- MgSc$_{2}$O$_{4}$ (Cmc2$_{1}$, #36): HSE06 computed least direct gap 4.89 eV